First-principles data

DFT-r2SCAN run on PdAu6Al2 (C2/m) finished: elastic constant C11 = 152 GPa, elastic constant C12 = 135 GPa, elastic constant C13 = 108 GPa, elastic constant C22 = 160 GPa, elastic constant C23 = 120 GPa, elastic constant C33 = 162 GPa
r²SCAN+U run on Mn2ZrO6 (C2/m) finished: elastic constant C46 = 19.8 GPa
DFT-r2SCAN run on Mg6Zn2Ga (Immm) finished: elastic constant C44 = 13.0 GPa, elastic constant C55 = 20.0 GPa, elastic constant C66 = 28.4 GPa
DFT-r2SCAN run on Ni7PdSi8 (P-1) finished: elastic constant C11 = 318 GPa, elastic constant C12 = 51.6 GPa, elastic constant C13 = 158 GPa, elastic constant C22 = 324 GPa, elastic constant C23 = 163 GPa, elastic constant C33 = 225 GPa